Calculated properties

tetragonal CaCo₂P₂ (I4/mmm) was studied in GGA-PBEsol, where its ω_p for majority-spin electrons equals 3.0 eV, its N(E_F) for majority spin equals 0.34 per eV per atom, its majority-spin electron–phonon coupling constant λ equals 0.42, its transport e-ph coupling strength of majority-spin electrons equals 0.44, its minority-spin plasma energy equals 2.6 eV and its minority-spin DOS at E_F equals 0.18 per eV per atom.